Ca(NH3)(H5BN)2 (space group P21/c) was studied in r2SCAN+rVV10, where its shortest N–H bond length equals 1.01 Å, its shortest B–H bond length equals 1.22 Å and its shortest Ca–H bond length equals 2.31 Å.

Within r2SCAN+U, K2ZnCoF6 (space group P4/mmm) is found to have an electron effective mass m_n* (density of states) of 31 m_e, an effective density of states in the conduction band at 300 K of 4.4e+21 cm^-3, an E(next same-spin CB) − E(lowest CB) of 0.28 eV, a hole effective mass m_h* of 18 m_e, a DOS effective mass m*_DOS (holes) of 16 m_e and a valence-band effective DOS at 300 K of 1.7e+21 cm^-3.

InTa4S8 (space group P63/mmc) was studied in r²SCAN, where its shortest Ta–S bond length equals 2.45 Å and its shortest In–S bond length equals 3.13 Å.

Mn23B3C3 (space group R3m, No. 160) was studied in r²SCAN, where its calculated band-gap energy equals 0.00 eV.

Ag4Au4Ga (space group I4/mmm) was studied in r²SCAN, where its density of states at the Fermi level equals 0.25 per eV per atom.

Within r²SCAN, SmMnSbO (space group P4/nmm, No. 129) is found to have an incompressibility of 70 GPa.

Within r²SCAN, the Fe-Au compound FeAu (space group P4/mmm, No. 123) is found to have an average Bader charge of Fe of 0.67 e and an average Bader charge of Au of -0.67 e.

Within r²SCAN, europium ruthenium germanide (EuRu2Ge2) (space group I4/mmm, No. 139) is found to have a plasma energy ħω_p of 2.92 eV, a root-mean-square Fermi velocity of 2.96 ×10⁵ m/s, a ρλ of 19.7 ×10⁻¹⁶ Ω m², a min. plasma freq. of 2.89 eV, a Drude plasma energy (maximum over directions) of 2.93 eV and a ρ × λ (best axis) of 19.1 ×10⁻¹⁶ Ω m².

the Mg-Rh-Zn compound MgRh2Zn (space group Fm-3m, No. 225) was studied in r²SCAN, where its number of electrons in occupied 4d states per Rh atom equals 8.8, its band center ε_4d − E_F of occupied Rh states equals -1.80 eV, its number of electrons in occupied 3d states per Zn atom equals 10 and its band center ε_3d − E_F of occupied Zn states equals -6.56 eV.

Within r²SCAN, scandium ruthenium rhodium silicide (ScRuRhSi2) (space group I-4m2, No. 119) is found to have an absolute value of the nuclear quadrupole coupling constant of ruthenium of 28.9 MHz, a highest Ru NQR frequency of 8.66 MHz, a principal EFG component V_zz at the Rh site of 4.49 ×10²¹ V/m², an EFG asymmetry parameter η at the Rh site of 0.00, a principal EFG component V_zz at the Si site of -0.98 ×10²¹ V/m² and an EFG asymmetry parameter η at the Si site of 0.19.

Within r²SCAN, Fe2Co2NiIrAl2 (space group P-4m2, No. 115) is found to have a Fe local moment of 3.19 μ_B, a Ni local moment of 0.71 μ_B, an Ir local moment of 0.50 μ_B and an Al local moment of -0.04 μ_B.

rubidium aluminum titanium oxide (RbAlTi2O6) (space group C2/c, No. 15) was studied in r²SCAN, where its electron effective mass m_n* (density of states) equals 5.9 m_e, its effective density of states in the conduction band at 300 K equals 3.6e+20 cm^-3, its CB1–CB2 separation equals 0.46 eV, its hole effective mass m_h* equals 4.8 m_e, its DOS effective mass m*_DOS (holes) equals 9.9 m_e and its valence-band effective DOS at 300 K equals 7.9e+20 cm^-3.